First-principles data

RuO₄ adsorption complex on clean Ir(111), adsorbed without dissociation, 0.98/nm² by r2SCAN+rVV10 (remark: at best metastable, as a reacted form is lower in r2SCAN+rVV10) -> shortest bond from adsorbate Ru to surface Ir 2.56 Å, shortest bond from adsorbate O to surface Ir 1.89 Å, largest change in Ru-O bond length on adsorption 0.241 Å
Al(CH₂CHCH₂)(CH₃)* → Al(CH₂CHCH₂)* + CH₃* on Al/Co-terminated CoAl(110) by harmonic transition-state theory on rev-vdW-DF2 (remark: this method missed its lab check on barriers) -> log10 of the forward rate constant in s⁻¹ (200 °C) 3.2, log10 of the forward rate constant in s⁻¹ (300 °C) 4.6, log10 of the forward rate constant in s⁻¹ (400 °C) 5.6, log10 of the backward rate constant in s⁻¹ (300 °C, per site at unit coverages) 6.3
alpha-Al₂O₃, substitutional N impurity at the O site, charge 0, spin 1/2, about C2 symmetry, nucleus: O with 4 Al at 1.86 to 1.97 Å, 2.87 Å from the atom with the most spin, mean of 2 alike by r2SCAN on HSE06 geometries -> quadrupole coupling eQVzz/h of ¹⁷O 2.27 MHz, net spin on the atom (in its Voronoi cell) 0.013 electrons
Si(110):H with one H bonded to each outermost Si, reaction Si-H* + MoO2Cl2 → Si-MoO2Cl* + HCl (ligand exchange on a hydrogen-ended surface), surface supercell of 1.25 nm² by r2SCAN+rVV10 (remark: not checked against measurements) -> activation barrier (from the adsorbed state) 1.80 eV, transition-state energy (relative to the separated reactants) 1.47 eV, reverse barrier (from the adsorbed products) 0.84 eV, overall barrier (largest rise from any state to a later one, desorption included) 1.80 eV